Calculated properties

When AmBi [R-3m] is calculated with GGA-PBEsol, the Debye temperature (elastic) is 136.2 K.

When IrRbS2 [P6_3/mmc] is calculated with r²SCAN, the Debye temperature (elastic) is 302.7 K.

When GaAlN2 [P3m1] is calculated with r²SCAN, the Debye temperature (elastic) is 757.3 K.

When WLuO4 [Cmmm] is calculated with r²SCAN, the Debye temperature (elastic) is 431.1 K.

We ran r²SCAN on Sr2MgO2I2 [C2/m] and found that its Debye temperature (elastic) is 212.0 K.

We ran r²SCAN on D022 InPd3 and found that its Debye temperature (elastic) is 274.4 K.

We ran DFT-LDA on LaSi3 [Pm-3m] and found that its Debye temperature (elastic) is 421.8 K.

We ran r²SCAN on Sn4Ag2Co [C2/m] (lattice fixed to that of PdAg2Sn4) and found that its Debye temperature (elastic) is 234.0 K.

We ran r²SCAN on L21 AlCo2Zr (lattice fixed to that of ZrCo2Ga) and found that its Debye temperature (elastic) is 503.2 K.

We ran r²SCAN on nickel [Fm-3m] and found that its Debye temperature (elastic) is 515.4 K. Experiment gives it a Debye temperature of 375 K (coarse-grained).

We ran PET-OMat-S (machine-learned potential) on MoNb2Al [P4/mmm] and found that its Debye temperature (elastic) is 348.4 K.

When Al5N2PAs2 [Imm2] is calculated with PET-MAD-S 1.6 (machine-learned potential), the Debye temperature (elastic) is 541.0 K.

We ran GGA-PBEsol on AuAgPd8 [P2/m] (lattice fixed to that of Cu8AgAu) and found that its Debye temperature (elastic) is 369.6 K.

When lithium orthoniobate [C2/m] is calculated with optPBE-vdW, the Debye temperature (elastic) is 496.0 K.

We ran DFT-LDA on IrCsS2 [P6_3/mmc] and found that its Debye temperature (elastic) is 293.8 K.

We ran HSE on CdPtLa2Mg4 [Amm2] and found that its Debye temperature (elastic) is 232.0 K.